[GGA-PBE] zirconium titanium molybdenum nitride (ZrTiMoN3) (space group Pm, no. 6): density of states within about 0.4 eV of the Fermi level = 0.373 states/eV per atom
[WC] indium aluminum antimonide (In2AlSb3) (space group I-4m2, no. 119), (100) face, thickness t = 9.1 Å: electron affinity = 3.80 eV
[r²SCAN+SOC] La-Cu-Ga compound LaCuGa3 (space group I4mm, no. 107), neutral antisite gallium on the copper sublattice (Ga_Cu), simulation box of 25 atoms: density of states within about 0.4 eV of the Fermi level = 0.281 states/eV per atom
[r²SCAN+D3(BJ)] silver selenide (AgSe) (space group F-43m, no. 216), silver-site cadmium (Cd_Ag), 1 out of 16: density of states within about 0.4 eV of the Fermi level = 0.766 states/eV per atom